Calculated properties

With SevenNet-l3i5 (machine-learned potential), we obtain for rhombohedral CaCuF6 in R-3, No. 148 (-0.8% equibiaxial strain in (0001)) (remark: without LO-TO splitting) a highest phonon wavenumber at q = 0 (without LO–TO splitting) of 482 cm⁻¹.